| Crystal | Symmetry | Case | Method | Remark | Defect formation enthalpy ΔH_f [eV] |
|---|---|---|---|---|---|
| Ta3MoZn8 | P3m1 | neutral zinc vacancy defect (site 2 of 4), 36-atom cell, from the pure elements | HSE | doubtful: it includes the strain energy of another functional's geometry | 2.01 |
| Ti5Pt3 | Cmmm | neutral Ti vacancy (site 1 of 3), 32-atom cell, Pt-rich | HSE | doubtful: it includes the strain energy of another functional's geometry | 1.33 |
| SrMg2PtGe | I4mm | neutral germanium vacancy defect, 25-atom cell, from the pure elements | r²SCAN | - | 1.58 |
| Y2Ni3Cu | P6_3/mmc | neutral nickel vacancy defect, 36-atom cell, from the pure elements | r²SCAN | - | 2.06 |
| Cd3ZnS2Te2 | Pm | neutral cadmium vacancy defect (site 1 of 3), 32-atom cell, from the pure elements | r2SCAN+D3(BJ)-ATM | - | 3.46 |
| InGaPAs | R3m | neutral P vacancy (site 2 of 4), 48-atom cell, from the pure elements | r2SCAN+D3(BJ) | doubtful: it includes the strain energy of another functional's geometry | 2.86 |
| BaCuBi | P-6m2 | neutral bismuth on the copper site, 24-atom cell, from the pure elements | AM05 | - | 0.03 |
| Ba4Mg2RhCu | P-6m2 | neutral rhodium on the magnesium site (next to 3 Cu), 32-atom cell, from the pure elements | HSE | doubtful: it includes the strain energy of another functional's geometry | -0.92 |
| Ti4Ir7Ge6 | Im-3m | neutral germanium on the titanium site, 34-atom cell, from the pure elements | GGA-PBEsol | - | 2.71 |
| RbTe | Pbam | neutral tellurium self-interstitial, 32-atom cell, Te-rich | GGA-PBEsol | - | 0.78 |
| Pd6Cu2Ge | P-62m | neutral Cu-on-Pd antisite (13-fold site), 27-atom cell, from the pure elements | HSE | doubtful: it includes the strain energy of another functional's geometry | 0.17 |
| V2MoFe | P4/mmm | neutral V-on-Fe antisite, 32-atom cell, from the pure elements | HSE | doubtful: it includes the strain energy of another functional's geometry | -1.13 |
| MnPd5Si | P4/mmm | neutral manganese on the silicon site, 28-atom cell, from the pure elements | GGA-PBEsol | - | 3.42 |
| ordered NbAs0.375P0.625 | Amm2 | neutral niobium vacancy defect (site 6 of 6), 32-atom cell, from the pure elements | DFT-LDA | doubtful: it includes the strain energy of another functional's geometry | 4.41 |
| AgIn3As2S2 | P-4m2 | neutral sulfur vacancy defect, 32-atom cell, from the pure elements | PET-OMat-S (machine-learned potential) | - | 2.08 |
| In7GaSe6S2 | P1 | neutral gallium self-interstitial, 32-atom cell, from the pure elements | r2SCAN+D3(BJ) | doubtful | 1.70 |